Calculated properties

At the r²SCAN+rVV10//rev-vdW-DF2 level, HF on the Al-terminated (110) surface of Al3Ti precovered with 15.0 F/nm² (slab cell with a surface area of 1.4 nm²) (remark: the same calculation in rev-vdW-DF2 missed its lab check on clean surfaces; the surface itself rearranges; the layer rearranges into a lower form than its reference; may include a further rebuilding of the surface) shows an E_ads (negative if bound) of -0.26 eV and an adsorption energy relative to that on the clean surface (positive = destabilized) of 0.01 eV.